Simulation summary

| crystal | symmetry | functional | calculated smallest direct gap [eV] |
|---|---|---|---|
| Ti2O3 | Cc | r²SCAN+U | 1.16 |